{"formula": "Cd3Hg3Se2Te4", "sg": "P3m1", "case": "neutral Hg vacancy (site 3 of 3), 36-atom cell, from the pure elements", "xc": "PW91", "remark": "doubtful: it includes the strain energy of another functional's geometry", "formation energy E_f [eV]": 1.94}
{"formula": "FeB-type hafnium monosilicide", "sg": "Pnma, #62", "case": "neutral interstitial Si, 32-atom cell, Hf-rich", "xc": "DFT-LDA", "remark": "doubtful: it includes the strain energy of another functional's geometry", "formation energy E_f [eV]": 5.58}
{"formula": "Ba2S3", "sg": "I41md", "case": "(110) surface, 4.3 Å film", "xc": "HSE06 hybrid DFT", "calculated minimum direct band gap [eV]": 2.790}
{"formula": "zinc-blende aluminum arsenide", "case": "Sn replacing As, 1 in 16", "xc": "DFT (PBEsol)", "ΔE_sub [eV]": 2.30}
{"formula": "3R-molybdenum disulphide", "sg": "R3m, #160", "case": "two-dimensional (2D) nanosheet, 1 layer", "xc": "PBE+D3(BJ)", "cleaving energy [J m⁻²]": 0.53}
{"formula": "4H-cadmium(II) iodide", "sg": "P6_3mc, #186", "case": "two-dimensional (2D) nanosheet, 2 layers", "xc": "r²SCAN+D3(BJ)", "ionization potential [eV]": 6.62}
{"formula": "SiC", "sg": "P63/mmc", "case": "(10-10) surface, 7.5 Å film", "xc": "MACE-MPA-0 (machine-learned potential)", "surface formation energy [J m⁻²]": 1.65, "measured": "SiC (phase not stated): mean surface energy = 2.8 J/m² (ceramic)"}
{"formula": "SrSnF4", "sg": "R-3m, #166", "case": "S replacing F (next to 3 Sn and 1 Sr), 1 in 16", "xc": "DFT (PBEsol)", "ΔE_sub [eV]": 4.68}
{"formula": "Li18Si3Ge5", "sg": "P3m1", "xc": "DFT (PBE)", "formation energy per atom [eV/atom]": -0.31}
{"formula": "Sb8Se5S7", "sg": "Pm, #6", "xc": "PBE+D3(BJ)", "me* [mₑ]": 0.35}
{"formula": "α-quartz silicon dioxide", "sg": "P3_221, #154", "case": "(0001) slab, 7.3 Å film", "xc": "PBE0@PBE", "ionization potential [eV]": 10.21, "measured": "SiO2 (amorphous): ionisation energy = 9.4 eV"}
{"formula": "zinc-blende indium(III) antimonide", "case": "(110) slab, 9.2 Å film", "xc": "PET-OMAD-S (machine-learned potential)", "surface formation energy [J m⁻²]": 0.42}
{"formula": "Cd3ZnS2Te2", "sg": "Cmm2, #35", "case": "neutral Cd on the Te site, 32-atom cell, from the pure elements", "xc": "PBE+D4", "remark": "doubtful: it includes the strain energy of another functional's geometry", "formation energy E_f [eV]": 2.10}
{"formula": "Fe2PtNi", "sg": "Pmmm, #47", "case": "(110) slab, 8.5 Å film", "xc": "DFT (PBEsol)", "surface formation energy [J m⁻²]": 2.23}
{"formula": "TiCoGe2Si2", "sg": "R3m, #160", "case": "neutral interstitial Ti, 24-atom cell", "xc": "MS2", "electronic density of states near the Fermi level (within about 0.4 eV) [states/eV per atom]": 0.442}
{"formula": "β-silicon nitride", "sg": "P6_3/m, #176", "case": "(0001) slab, 4.4 Å film", "xc": "DFT (PBEsol)", "ionization potential [eV]": 5.88}